Compound, Space group, Case, Method, Remark, Result
"antimony interstitial in hydrogenated SiCN glass, 39 at.% hydrogen", -, "charge: 0, configurational average over supercells", DFT (r2SCAN), the glass is a bond-switching model; charge or spin leaves the guest in some cells, "Bader charge of antimony (Sb) at the saddle point of the diffusion hop 0.22 e; total magnetic moment at the transition state of migration 1 μ_B; first-neighbor distance of Sb at the saddle point for migration 1.80 Å; E_strain(TS) of the amorphous host, migration 3.73 eV"
one Sb adatom on free-standing monolayer h-BN with a Stone-Wales defect, -, binding site reached from above the sheet, r²SCAN+rVV10, the atom heals the defect, Sb Bader charge 0.02 e; Sb magnetic moment (Hirshfeld) 0.86 μ_B; total spin moment M_tot 1 μ_B; distance of closest approach between Sb and N atoms 2.38 Å
one Sb atom on free-standing monolayer 1H-TaS2 with one S vacancy in the upper face, -, where it lands from above, rev-vdW-DF2, -, Sb Bader charge 0.07 e; Sb magnetic moment (Hirshfeld) 0.00 μ_B; total spin moment M_tot 0 μ_B; distance of closest approach between Sb and Ta atoms 2.94 Å
an extra Sb atom in amorphous Ti42C17N41, -, "relaxed from the largest voids, mean over sites", DFT (r2SCAN), a learned potential made the glass, net atomic charge of Sb at its resting site from Bader analysis 0.25 e; Bader volume of Sb at rest 24.9 Å3; local moment on the Sb atom at its resting site 0.0 μ_B; separation of the antimony atom from its closest neighbor in the relaxed state 2.22 Å
BN (boron nitride), F-43m, "substitutional Sb on the B site at the (111) intrinsic stacking fault, charge state 0", DFT (r2SCAN), -, Bader charge of Sb at the site nearest the fault plane 1.85 e; nearest-neighbor distance of Sb on the site nearest the fault plane 1.968 Å; QTAIM charge of Sb at a site remote from the fault 1.92 e; nearest-neighbor distance of Sb far from the fault 1.924 Å; relaxation volume far from the fault 18.3 Å3
ZnTe (zinc telluride), F-43m, "substitutional Sb on the Te site at the (111) intrinsic stacking fault, charge state -1", DFT (r2SCAN), -, Bader charge of Sb at the site nearest the fault plane -0.48 e; nearest-neighbor distance of Sb on the site nearest the fault plane 2.555 Å; QTAIM charge of Sb at a site remote from the fault -0.48 e; nearest-neighbor distance of Sb far from the fault 2.551 Å
an extra Sb atom in organosilicate glass (SiCOH) with CH2 as a quarter of its bridges, -, "charge 0, mean over cells", DFT (r2SCAN), the glass is a bond-switching model, "Bader charge of antimony (Sb) at the saddle point of the diffusion hop 0.28 e; total magnetic moment at the transition state of migration 1 μ_B; first-neighbor distance of Sb at the saddle point for migration 1.79 Å; E_strain(TS) of the amorphous host, migration 1.63 eV"
one Sb atom on free-standing monolayer GaSe with one Se vacancy in the upper face, -, where it lands from below, r²SCAN+rVV10, -, Sb Bader charge 0.04 e; Sb magnetic moment (Hirshfeld) 2.71 μ_B; total spin moment M_tot 3 μ_B; distance of closest approach between Sb and Se atoms 3.77 Å
"single Sb atom on unsupported single-vacancy (SV) graphene, one C removed and the 3 vacancy-edge atoms exchanged for N", -, as adsorbed, r²SCAN+rVV10, -, Sb Bader charge 1.15 e; Sb magnetic moment (Hirshfeld) 0.80 μ_B; total spin moment M_tot 2 μ_B; distance of closest approach between Sb and N atoms 2.15 Å
AlN (aluminum nitride), P6_3mc, "Al-site Sb at an IDB* on the (10-10) plane, charge state 0", DFT (r2SCAN), -, Bader charge of Sb at the site nearest the fault plane 1.54 e; nearest-neighbor distance of Sb on the site nearest the fault plane 2.143 Å; QTAIM charge of Sb at a site remote from the fault 1.49 e; nearest-neighbor distance of Sb far from the fault 2.08 Å; relaxation volume far from the fault 12.1 Å3
InN, P63mc, "Sb on In's site at the I2 stacking fault on (0001), charge 0", DFT (r2SCAN), the charge may not stay on the guest, Bader charge of Sb at the site nearest the fault plane 2.23 e; nearest-neighbor distance of Sb on the site nearest the fault plane 2.032 Å; QTAIM charge of Sb at a site remote from the fault 2.26 e; nearest-neighbor distance of Sb far from the fault 2.029 Å; relaxation volume far from the fault 4.8 Å3
interstitial Sb in amorphous Al2O3, -, "charge state 0, averaged over the lowest-energy site in each cell", DFT (r2SCAN), a learned potential made the glass, Sb Bader charge 0.00 e; total spin moment M_tot 1 μ_B
GaP, F-43m, "Sb on Ga's site at the intrinsic stacking fault on (111), charge 0", r²SCAN (VASP), -, Bader charge of Sb at the site nearest the fault plane 0.8 e; closest antimony–phosphorus contact at the position nearest the plane of the fault 2.654 Å; Sb off-site displacement (site nearest the fault plane) 0.07 Å; QTAIM charge of Sb at a site remote from the fault 0.7 e; shortest Sb–P bond length far from the fault 2.642 Å; off-site shift Δr(Sb) at a site remote from the fault 0.06 Å
W, Im-3m, Sb on W's site at the top of the slip by 1/2[1-11] on (110), DFT (r2SCAN), -, Bader charge of Sb at the site nearest the fault plane -0.37 e; nearest-neighbor distance of Sb on the site nearest the fault plane 2.788 Å; QTAIM charge of Sb at a site remote from the fault -0.35 e; nearest-neighbor distance of Sb far from the fault 2.802 Å; relaxation volume far from the fault 3.2 Å3
C, Fd-3m, "Sb on C's site at the coherent twin boundary on (111), charge +1", DFT (r2SCAN), -, Bader charge of Sb at the site nearest the fault plane 2.05 e; nearest-neighbor distance of Sb on the site nearest the fault plane 1.874 Å; QTAIM charge of Sb at a site remote from the fault 2.07 e; nearest-neighbor distance of Sb far from the fault 1.872 Å
"one Sb atom on free-standing monolayer 1T-TiS2 with two S vacancies, one in each face and as close as they can be", -, where it lands, r²SCAN+rVV10, -, Sb Bader charge -0.05 e; Sb magnetic moment (Hirshfeld) 0.01 μ_B; total spin moment M_tot 2.96 μ_B; distance of closest approach between Sb and S atoms 2.56 Å; distance of closest approach between Sb and Ti atoms 2.83 Å
one Sb atom on free-standing pristine monolayer 1T-ZrS2, -, where it lands, r²SCAN+rVV10, -, Sb Bader charge 0.87 e; distance of closest approach between Sb and S atoms 2.57 Å; distance of closest approach between Sb and Zr atoms 2.82 Å
one Sb atom on free-standing monolayer 1H-WS2 with O in place of one S of the upper face, -, where it lands from below, r²SCAN+rVV10, -, Sb Bader charge 0.07 e; Sb magnetic moment (Hirshfeld) 2.74 μ_B; total spin moment M_tot 3 μ_B; distance of closest approach between Sb and S atoms 3.61 Å
Ru, P63/mmc, Sb on Ru's site at the coherent twin boundary on (10-11), DFT (r2SCAN), -, "Bader charge of Sb at the tighter fault-plane site 0.41 e; Sb nearest-neighbor distance, tighter site in the fault plane 2.608 Å; QTAIM charge of Sb at a site remote from the fault 0.42 e; nearest-neighbor distance of Sb far from the fault 2.71 Å; relaxation volume far from the fault 6.0 Å3"
interstitial Sb in amorphous Zr61Ni39, -, "starting positions at the largest voids, after relaxation, mean over sites", DFT (r2SCAN), a learned potential made the glass, "net atomic charge of Sb from Bader analysis, saddle point of the easiest hop -1.32 e; Bader volume of Sb at the transition state of the easiest hop 27.9 Å3; magnetic moment of Sb at the saddle point of the jump with the lowest migration barrier 0.0 μ_B; d_min(Sb–X), X = any atom, at the lowest-energy-barrier saddle point 2.58 Å"
"Sb interstitial in hydrogenated amorphous silicon nitride (a-SiN:H, 20 at.% H)", -, "charge: 0, configurational average over supercells", DFT (r2SCAN), the glass is a bond-switching model, "Bader charge of antimony (Sb) at the saddle point of the diffusion hop 0.61 e; total magnetic moment at the transition state of migration 1 μ_B; first-neighbor distance of Sb at the saddle point for migration 2.17 Å; E_strain(TS) of the amorphous host, migration 4.34 eV"
interstitial Sb in amorphous Ta36Si14N50, -, "starting positions at the largest voids, after relaxation, mean over sites", DFT (r2SCAN), a learned potential made the glass, net atomic charge of Sb at its resting site from Bader analysis 0.06 e; Bader volume of Sb at rest 22.1 Å3; local moment on the Sb atom at its resting site 0.0 μ_B; separation of the antimony atom from its closest neighbor in the relaxed state 2.34 Å
single Sb atom on freestanding monolayer 1H-MoS2 with one Mo and three adjacent S atoms removed from the upper face, -, adsorbed state for incidence from below, r²SCAN+rVV10, -, Sb Bader charge 0.47 e; Sb magnetic moment (Hirshfeld) 0.07 μ_B; total spin moment M_tot 1 μ_B; distance of closest approach between Sb and Mo atoms 2.77 Å
WSi2 (tungsten disilicide), I4/mmm, "Sb_Si at the (110) stacking fault, R = 1/4[1-11]", DFT (r2SCAN), -, Bader charge of Sb at the site nearest the fault plane -0.05 e; nearest-neighbor distance of Sb on the site nearest the fault plane 2.645 Å; QTAIM charge of Sb at a site remote from the fault -0.04 e; nearest-neighbor distance of Sb far from the fault 2.638 Å; relaxation volume far from the fault 9.5 Å3
single Sb adatom on a free-standing pristine 1T-HfS2 monolayer, -, as adsorbed, r²SCAN+rVV10, -, Sb Bader charge 0.37 e; Sb magnetic moment (Hirshfeld) 0.81 μ_B; total spin moment M_tot 1 μ_B; distance of closest approach between Sb and S atoms 2.42 Å; distance of closest approach between Sb and Hf atoms 3.01 Å
TaSi2, P6222, "Sb on Si's site at the stacking fault on (0001), with a shift of 1/6[2-1-10]", DFT (r2SCAN), -, Bader charge of Sb at the site nearest the fault plane -0.42 e; nearest-neighbor distance of Sb on the site nearest the fault plane 2.694 Å; QTAIM charge of Sb at a site remote from the fault -0.44 e; nearest-neighbor distance of Sb far from the fault 2.686 Å; relaxation volume far from the fault 9.0 Å3
HfZrO4, Pc, "Sb on Hf's site, polar orthorhombic phase, Hf and Zr in alternate (001) planes, charge -1, atom: Sb with 7 O at 2.07 to 2.63 Å, part of the defect", DFT (r2SCAN), -, ground-state q_Bader(Sb) 2.07 e
GaN, P63mc, "Sb on Ga's site at the inversion domain boundary of the type IDB* on (10-10), charge 0", DFT (r2SCAN), -, Bader charge of Sb at the site nearest the fault plane 1.60 e; nearest-neighbor distance of Sb on the site nearest the fault plane 2.145 Å; QTAIM charge of Sb at a site remote from the fault 1.54 e; nearest-neighbor distance of Sb far from the fault 2.093 Å; relaxation volume far from the fault 11.4 Å3
ZnO (zinc oxide), P6_3mc, "Sb_O at the (0001) I2 stacking fault, charge state -1", DFT (r2SCAN), -, Bader charge of Sb at the site nearest the fault plane -0.62 e; nearest-neighbor distance of Sb on the site nearest the fault plane 2.43 Å; QTAIM charge of Sb at a site remote from the fault -0.66 e; nearest-neighbor distance of Sb far from the fault 2.434 Å
Cu (copper), Fm-3m, "(100) cleavage with Sb replacing Cu atoms at the fracture plane, Sb in the uncleaved crystal, Sb areal density 3.92 nm⁻², i.e. 1 per 4 primitive 2D cells, uncharged cell, interlayer spacing 1.79 Å at the cut", DFT (r2SCAN), -, net Bader charge of antimony 0.12 e; shortest antimony-copper distance 2.527 Å; expansion perpendicular to the sheet 0.42 Å
single Sb atom on freestanding pristine hexagonal bilayer SiO2, -, as adsorbed, r²SCAN+rVV10, -, Sb Bader charge 0.04 e; Sb magnetic moment (Hirshfeld) 2.86 μ_B; total spin moment M_tot 3 μ_B; distance of closest approach between Sb and O atoms 3.92 Å; distance of closest approach between Sb and Si atoms 4.61 Å
single Sb atom on freestanding 1H-MoTe2 monolayer with one Te vacancy in the top Te layer, -, binding site reached from above the sheet, r²SCAN+rVV10, -, Sb Bader charge -0.13 e; Sb magnetic moment (Hirshfeld) 0.05 μ_B; total spin moment M_tot 1 μ_B; distance of closest approach between Sb and Mo atoms 2.77 Å